Computed values

Calculations on CdCsLiSe₂ in I-4m2 with HSE06 (remark: doubtful: two programs disagree under PBEsol) yield a maximum phonon frequency at Γ (simulation cell) of 325.7 1/cm. With LDA, we obtain for AgMgZr in P4/nmm a heat of formation of -0.16 eV per atom. With HSE06, we obtain for AlCuNi₂ in P4/mmm (remark: doubtful) an average Fermi velocity of 7.599 10⁵ m/s. Calculations on HfSnS2Se2 in Pm with B1WC (remark: doubtful: the step to a band edge, which was taken from another method's bands, may not hold here) yield a calculated direct band gap of 1.226 eV. Calculations on In2B4As3N3 in P3m1 with PBEsol yield a heat of formation of -0.14 eV per atom. Calculations on CsRbGaInO4 in P2/m with SevenNet-0 (machine-learned potential) yield a heat of formation of -1.46 eV per atom. Calculations on Si2O3 in P21/c with r2SCAN (remark: without LO-TO splitting) yield a highest phonon wavenumber at q = 0 (without LO–TO splitting) of 990 1/cm. With r2SCAN, we obtain for Ti6GaSi in Pm-3 an average DOS within approximately ±0.2 eV of the Fermi level of 1.313 states/eV per atom. With r2SCAN+rVV10, we obtain for CaRe2O8 in P-3m1 an electron band mass of 1.82 m_0. With PBEsol, we obtain for LiNiPbSc in F-43m a heat of formation of -0.45 eV per atom. Calculations on CuInSn in Ima2 with HSE06 yield an average DOS within approximately ±0.2 eV of the Fermi level of 0.322 states/eV per atom. With HISS, we obtain for MgPd5 in Cmmm (-1.2% biaxial strain in the (001) plane) a mean atomic volume of 15.0 Å3/atom. With HISS, we obtain for Ag₄BNi₂Ti₂ in I4/mmm a magnetization M of 0.47 Bohr magnetons per atom. Calculations on SiTi₃ in Pmmn with mBEEF yield an average DOS within approximately ±0.2 eV of the Fermi level of 0.707 states/eV per atom. With LDA, we obtain for GeSn in C2/m a mean atomic volume of 22.6 Å3/atom. Calculations on Pt₂S₃Se₃Ti in P3m1 with HISS yield a calculated direct band gap of 1.235 eV. With r2SCAN, we obtain for NaCl-type gallium nitride (-1% (111) biaxial strain) a calculated direct band gap of 3.539 eV. Experiment gives unstrained GaN (wurtzite, P63mc) a band gap of 3.4 eV (at Γ). With r2SCAN, we obtain for AsGaIn₃Sb₃ in R3m a lowest zone-center optical phonon frequency (negative if imaginary) of 30.07 1/cm. With PBEsol, we obtain for Al₇As₃P₄ in R3m an electron band mass of 0.32 m_0. Calculations on Al₅N₂P₃ in R3m (uniaxial strain ε = -1.6% along [11-20]) with r2SCAN (remark: without LO-TO splitting) yield a highest phonon wavenumber at q = 0 (without LO–TO splitting) of 751 1/cm. With MS-B86bl, we obtain for RhIn2 in Cmc21 (-1.5% uniaxial strain along [001]) an average DOS within approximately ±0.2 eV of the Fermi level of 0.409 states/eV per atom. Calculations on MoSSe in Cm (+2.25% (100) biaxial strain) with r2SCAN+D3(BJ) yield a lowest zone-center optical phonon frequency (negative if imaginary) of 118.9 1/cm. Calculations on Al₅Cu₄Rh in P4/m with PBEsol yield a bulk modulus of 148 GPa. With r2SCAN, we obtain for ScHf2N3 in Immm an electron-phonon mass enhancement parameter λ of 0.541 and a mean free path le of conduction electrons at 300 K of 7.889 nm.